In4AlN5 (Cm) / DFT-HSE06 / calculated direct gap Eg,dir 1.107 eV
C10H8BrN3O2 (P2_1/m), -2% biaxial strain in the (001) plane / evGW@r2SCAN / calculated direct gap Eg,dir 5.561 eV
GaAl2Sb3 (P3m1) / optPBE-vdW / calculated direct gap Eg,dir 0.328 eV
Ca3Y3As2PS3 (Cm) / ωB97X / calculated direct gap Eg,dir 6.208 eV
Ba2GeTe3 (P-3m1), on the lattice of Ba2SnTe3 / rSCAN / calculated direct gap Eg,dir 1.474 eV
wurtzite LiBr (P63mc), at 1.5 GPa / HSE06@PBE / calculated direct gap Eg,dir 6.227 eV; vs observed: LiBr (NaCl structure, Fm-3m) at ambient pressure: band gap = 7.6 eV
Cd4ScAlO7 (P63/mmc) / DFT-HSE06 / calculated direct gap Eg,dir 1.938 eV
C6H11NSe5 (P1), at 2 GPa / r2SCAN+D3(BJ)-ATM / calculated direct gap Eg,dir 1.555 eV
Ga2Se3 (P6_1), -0.5% biaxial strain in the (10-10) plane / DFT-HSE06 / calculated direct gap Eg,dir 1.976 eV / strain energy per atom 0.397 meV/atom / mean in-plane stress σ∥ (positive = tensile) -0.412 GPa; vs observed: unstrained Ga2Se3 (α, sphalerite, F-43m): smallest direct gap = 2.1 eV
CaAl2As2 (P6_3/mmc) / HSE03 / calculated direct gap Eg,dir 1.603 eV
C8O4Te2 (Pnnm), +1% biaxial strain in the (001) plane / HSE06+D3 / calculated direct gap Eg,dir 1.664 eV
ordered Hg0.5Zn0.5Te (P3m1) / DFT-r2SCAN / calculated direct gap Eg,dir 0.279 eV